Computed values

1. LaZn3Al2 (Cmmm), neutral Zn vacancy: DFT-r2SCAN change of the net moment by a vacancy 0.00 μB
2. cubic Al2Pd (Im-3m), neutral Pd-site vacancy: DFT-r2SCAN change of the net moment by a vacancy 0.00 μB
3. trigonal ordered Cd0.2Zn0.8Te (P3m1), neutral Cd-site vacancy: r2SCAN+rVV10 change of the net moment by a vacancy 0.00 μB
4. monoclinic As6In2Sr9Te3 (C2/m), neutral Te-site vacancy: r2SCAN+rVV10 change of the net moment by a vacancy 0.87 μB
5. tetragonal MnO6SbSr2 (I4/m), neutral O-site vacancy: r2SCAN+U change of the net moment by a vacancy 0.00 μB
6. orthorhombic Ge2S6Sr7 (Fmm2), neutral S-site vacancy: DFT-r2SCAN change of the net moment by a vacancy 0.00 μB
7. tetragonal K3O4Pt (I4/mmm), neutral K-site vacancy: DFT-r2SCAN change of the net moment by a vacancy 0.00 μB
8. triclinic Cs8GeHf2O35TeTi11Zr2 (P1), neutral Ti-site vacancy: DFT-r2SCAN change of the net moment by a vacancy 0.00 μB
9. rhombohedral S2W, neutral S-site vacancy: r2SCAN+D4 change of the net moment by a vacancy 0.00 μB
10. monoclinic ordered CaHf0.5Zr0.5O3 (P21/c), neutral O-site vacancy: DFT-r2SCAN change of the net moment by a vacancy 0.00 μB
11. monoclinic Al12BaCd4S12Se9 (Cm), neutral Cd-site vacancy: r2SCAN+rVV10 change of the net moment by a vacancy 0.00 μB
12. triclinic MgMo3S4 (P1), neutral S-site vacancy: r2SCAN+rVV10 change of the net moment by a vacancy 0.00 μB